Simulation summary

With HISS, we obtain for an N dangling bond (backed by two Si and one Ga) near the interface of Si₃N₄ on the polar faces of Al₀.₂₅Ga₀.₇₅N (1.5 Å into the amorphous Si3N4 from interface 1, the metal face, (0001), of Al0.25Ga0.75N against Si3N4, total charge 0, reaction: N-H + H′2 → N-H′ + HH′) (remark: one path at one site in one model; not checked against measurements) a forward barrier of 1.61 eV, a reverse barrier of 1.61 eV and a reaction energy (final less initial state) of 0.00 eV.
With r2SCAN on HSE06 geometries, we obtain for Cl on O's site next to Fe on Ga's site in β-Ga2O3 (C2/m) (charge +1, spin 5/2, on the O site with 3 Ga at a mean 1.91 Å and the Ga site with 6 O at a mean 2.00 Å, about C1 symmetry, nucleus: O with 2 Ga at 1.84 to 1.95 Å and 1 Fe at 1.95 Å, 1.95 Å from the atom with the most spin) a quadrupole coupling eQVzz/h of ¹⁷O of 4.24 MHz and a net spin on the atom (in its Voronoi cell) of 0.168 electrons.
Calculations on C on O's site with added H near the interface of amorphous HfO2 on amorphous InGa3Zn2O8 (6.8 Å into the amorphous InGa3Zn2O8 from interface 2) with TASK (remark: one site in one model; a metastable level in HSE06; the glass itself may hold the carrier; the passivant doesn't stay bonded at the defect; includes a wider rearrangement of the stack; an unsure charge correction; its depth differs with its charge; the same calculation in HSE06 missed its lab check) yield a transition level above valence band of amorphous InGa3Zn2O8 (+7/+5) of 2.00 eV.
With r2SCAN+rVV10 with HSE06 band edges, we obtain for O on Sb's site in AlSb (F-43m) (remark: a charge may not be stable; this method missed its lab check on levels) a zero phonon line (electron capture at charge 0) of 1.07 eV.